Simulation summary

NaPbYF<sub>6</sub> (P4<sub>2</sub>nm) / DFT (r2SCAN) / average Bader volume of Na 8.7 Å^3 / average Bader volume of Pb 22.7 Å^3 / average Bader volume of Y 12.6 Å^3 / average Bader volume of F 18.4 Å^3
Ba<sub>2</sub>Pt<sub>2</sub>Zn (Fdd2) / DFT (r2SCAN) / average Bader volume of Ba 26.7 Å^3 / average Bader volume of Pt 28.3 Å^3 / average Bader volume of Zn 19.9 Å^3
YFe2I8 (C2/m) / r2SCAN+U+rVV10 / average Bader volume of Y 15.9 Å^3 / average Bader volume of Fe 14.2 Å^3 / average Bader volume of I 51.2 Å^3
La<sub>2</sub>ZnMnO<sub>6</sub> (P2<sub>1</sub>/c) / r2SCAN+U / average Bader volume of La 17.3 Å^3 / average Bader volume of Zn 8.0 Å^3 / average Bader volume of Mn 6.5 Å^3 / average Bader volume of O 11.6 Å^3
Ba<sub>4</sub>Pd<sub>3</sub>Ag (Pmm2) / DFT (r2SCAN) / average Bader volume of Ba 30.3 Å^3 / average Bader volume of Pd 33.6 Å^3 / average Bader volume of Ag 33.6 Å^3
Li4VN3 (Ibca) / DFT (r2SCAN) / average Bader volume of Li 3.0 Å^3 / average Bader volume of V 8.1 Å^3 / average Bader volume of N 18.3 Å^3
Na<sub>2</sub>PtH<sub>6</sub> (Fm-3m) / DFT (r2SCAN) / average Bader volume of Na 9.2 Å^3 / average Bader volume of Pt 21.1 Å^3 / average Bader volume of H 9.4 Å^3
C6H6AgNO2 (P21/c) / r2SCAN+rVV10 / average Bader volume of Ag 20.5 Å^3 / average Bader volume of C 8.3 Å^3 / average Bader volume of O 14.5 Å^3 / average Bader volume of N 18.2 Å^3 / average Bader volume of H 6.1 Å^3
CuPtSe4 (P2/m) / DFT (r2SCAN) / average Bader volume of Cu 13.4 Å^3 / average Bader volume of Pt 17.8 Å^3 / average Bader volume of Se 23.4 Å^3
Mn<sub>8</sub>O<sub>13</sub>F<sub>3</sub> (Pm) / r2SCAN+U / average Bader volume of Mn 7.1 Å^3 / average Bader volume of O 11.5 Å^3 / average Bader volume of F 11.4 Å^3
Ce3InC (Pm-3m) / DFT (r2SCAN) / average Bader volume of Ce 23.7 Å^3 / average Bader volume of In 41.6 Å^3 / average Bader volume of C 15.8 Å^3
RbLa2AgS4 (Cmcm) / r2SCAN+rVV10 / average Bader volume of Rb 27.2 Å^3 / average Bader volume of Ag 20.4 Å^3 / average Bader volume of La 21.3 Å^3 / average Bader volume of S 31.9 Å^3
La<sub>3</sub>Mg<sub>2</sub>Zn<sub>9</sub> (Immm) / DFT (r2SCAN) / average Bader volume of La 23.5 Å^3 / average Bader volume of Mg 7.4 Å^3 / average Bader volume of Zn 22.1 Å^3
Zr<sub>6</sub>NbAl<sub>5</sub> (P2/m) / DFT (r2SCAN) / average Bader volume of Zr 17.6 Å^3 / average Bader volume of Nb 22.5 Å^3 / average Bader volume of Al 21.1 Å^3
Ni<sub>2</sub>CrSe<sub>6</sub> (C2/m) / r2SCAN+rVV10 / average Bader volume of Ni 10.2 Å^3 / average Bader volume of Cr 10.2 Å^3 / average Bader volume of Se 24.7 Å^3
Zn<sub>2</sub>InRuO<sub>6</sub> (C2/c) / DFT (r2SCAN) / average Bader volume of Zn 10.6 Å^3 / average Bader volume of In 11.6 Å^3 / average Bader volume of Ru 10.0 Å^3 / average Bader volume of O 12.7 Å^3